Simulation summary

## Rb4PdO4 in C2/m
r²SCAN results
shortest Pd–O bond length: 1.95 Å
shortest Rb–O bond length: 2.76 Å

## Li2HfBr6 in P-31m
r²SCAN+rVV10 results
shortest Hf–Br bond length: 2.61 Å
shortest Li–Br bond length: 2.71 Å

## C10H10BiBr5N2 in P-1
r²SCAN+rVV10 results
shortest N–H bond length: 1.03 Å
shortest H–C bond length: 1.08 Å
d_NN(C–C): 1.37 Å
shortest H–Br bond length: 2.60 Å
shortest Bi–Br bond length: 2.75 Å

## YbCdTiSbO7 in Imma
r²SCAN results
shortest Ti–O bond length: 1.92 Å
shortest Sb–O bond length: 1.96 Å
shortest Yb–O bond length: 2.19 Å
shortest Cd–O bond length: 2.22 Å

## RbYZnSe3 in Cmcm
r²SCAN+rVV10 results
shortest Zn–Se bond length: 2.42 Å
shortest Y–Se bond length: 2.86 Å
shortest Rb–Se bond length: 3.44 Å

## MgAg6 in R-3m
r²SCAN results
d_NN(Ag–Ag): 2.82 Å
shortest Mg–Ag bond length: 2.83 Å

## K3Pm2SmO6 in C2/m
r²SCAN results
shortest Sm–O bond length: 2.37 Å
shortest Pm–O bond length: 2.39 Å
shortest K–O bond length: 2.82 Å

## CaCo3Ga2 in P6/mmm
r²SCAN results
shortest Co–Ga bond length: 2.50 Å
shortest Ca–Ga bond length: 2.94 Å

## Ba3Pb2TeO9 in P-1
r²SCAN results
shortest Te–O bond length: 1.94 Å
shortest Pb–O bond length: 2.08 Å
shortest Ba–O bond length: 2.70 Å

## C10H16BrN2S4Sb in P-1
r²SCAN+rVV10 results
shortest H–C bond length: 1.09 Å
shortest N–C bond length: 1.31 Å
shortest C–S bond length: 1.70 Å
shortest Sb–S bond length: 2.49 Å
shortest H–Br bond length: 2.72 Å

## Na2Ag2ThSe4 in C2/m
r²SCAN+rVV10 results
shortest Ag–Se bond length: 2.64 Å
shortest Th–Se bond length: 2.93 Å
shortest Na–Se bond length: 2.98 Å

## V5GaSi2 in I4/mcm
r²SCAN results
d_NN(Ga–Ga): 2.38 Å
d_NN(V–V): 2.38 Å
shortest V–Si bond length: 2.49 Å

## MnPt7Sb2 in I4/mmm
r²SCAN results
shortest Pt–Sb bond length: 2.69 Å
shortest Mn–Pt bond length: 2.78 Å
d_NN(Pt–Pt): 2.78 Å

## Y2ZnSe in Cmcm
r²SCAN results
d_NN(Zn–Zn): 2.71 Å
shortest Y–Se bond length: 2.86 Å

## barium oxalate in P-1
r²SCAN results
shortest C–O bond length: 1.25 Å
shortest Ba–O bond length: 2.74 Å

## Ca3Ni6PdB2 in R-3m
r²SCAN results
shortest Ni–B bond length: 1.99 Å
shortest Ni–Pd bond length: 2.69 Å
shortest Ca–Ni bond length: 2.89 Å
shortest Ca–Pd bond length: 3.00 Å

## Rb3BiNp2Te6 in C2/m
r²SCAN+rVV10 results
shortest Bi–Te bond length: 3.17 Å
shortest Np–Te bond length: 3.18 Å
shortest Rb–Te bond length: 3.63 Å

## La8In3Sn in Pmmn
r²SCAN results
d_NN(La–La): 3.14 Å
shortest La–In bond length: 3.26 Å
shortest La–Sn bond length: 3.26 Å

## KBeGaAs2 in C2/m
r²SCAN results
shortest Be–As bond length: 2.34 Å
shortest Ga–As bond length: 2.43 Å
shortest K–As bond length: 3.36 Å

## Sr2UAmO6 in P21/c
r²SCAN+U results
shortest U–O bond length: 2.14 Å
shortest Am–O bond length: 2.33 Å
shortest Sr–O bond length: 2.50 Å

## LaPd3Ge2 in P6_3/mmc
r²SCAN results
shortest Pd–Ge bond length: 2.52 Å
d_NN(Pd–Pd): 2.76 Å
shortest La–Ge bond length: 3.20 Å

## SrHPO3·H2O in P2_1/c
r²SCAN+rVV10 results
shortest H–O bond length: 0.98 Å
shortest H–P bond length: 1.41 Å
shortest P–O bond length: 1.52 Å
shortest Sr–O bond length: 2.48 Å

## RhPd2Ag in R-3m
r²SCAN results
shortest Rh–Pd bond length: 2.73 Å
d_NN(Ag–Ag): 2.78 Å

## Zr6TiSb2 in P-62m
r²SCAN results
shortest Zr–Ti bond length: 2.71 Å
shortest Zr–Sb bond length: 2.98 Å